Calculated properties

Q: What does rSCAN give for KLaTi<sub>2</sub>O<sub>6</sub> (Amm2) (starting from the monoclinic Cm structure) (remark: doubtful: it includes the strain energy of another functional's geometry)?
A: The energy relative to the Amm2 structure is 0.010 meV/atom.

Q: What does RPA@r2SCAN give for Sn<sub>2</sub>STe (R-3m)?
A: The energy relative to the Amm2 structure is -15.79 meV/atom.